Computed values

LAK ΔSCF on r2SCAN geometries run on amorphous InGaZnO4 (cooled at 270 K/ps), O atom (neighbours Zn at 1.93 Å (which has 4 O), Zn at 1.97 Å (3 O), In at 2.01 Å (4 O); 2.52 Å from the defect) at an O vacancy holding one H (charge -1; as H on metal; the missing O was bonded to 2 In, 1 Ga and 1 Zn; nearest metals Zn at 1.8 Å, In at 1.8 Å, Ga at 1.9 Å, In at 2.7 Å and Ga at 3.3 Å) (remark: not checked against measurements; a learned potential made the glass; it may ionize in a larger cell; metals trap two of the electrons, and in HSE06 such forms are almost never as stable as charge +1; includes a lasting rearrangement of the glass; without the cell's charged background, about 0.2 eV higher per unit of positive charge) finished: core-level O 1s binding-energy shift (relative to its element's mean in the defect-free film) = -0.46 eV
PBEsol ΔSCF on r2SCAN+rVV10 geometries run on hydroxylated α-cristobalite SiO2(101) (single silanols, 4.9 OH/nm²), O atom (in Cl3H2HfO3Zr; bonded to H, Hf and Zr) of the adsorbed product of the step Hf-O-H* + ZrCl4 → Hf-O-ZrCl3* + HCl (earlier: HfCl4 binds at O-H and loses Cl as HCl, then H2O replaces the grafted group's Cl with OH, releasing HCl (three times)), surface coverage 0.61 nm⁻² (remark: not checked against measurements; the product may have lower forms) finished: core-level O 1s binding-energy shift (relative to O bonded to 2 H in gaseous H2O) = -1.45 eV